Calculated properties

NH2 at the β-Si3N4(0001) surface with Cl and NH densities of 6.0 and 6.0 per nm², coverage 0.67 per nm², reacted: its N on 1 Si, Cl came loose from the slab, and in the surface 1 Si-Cl bond opened by HSE06-D3//r2SCAN+rVV10 (remark: not checked against measurements; other products may be lower) → energy of reactive adsorption from the gas phase, negative for exothermic adsorption -0.81 eV
ZnEt2 adsorbed on bare Re(0001), coverage 0.95 per nm², reacted: split into ZnC2H5 (on Re) and C2H5 (on Re), 1 Zn-C bond opened by vdW-DF2 (remark: the same calculation in r2SCAN+rVV10 missed its lab check) → energy of reactive adsorption from the gas phase, negative for exothermic adsorption -1.30 eV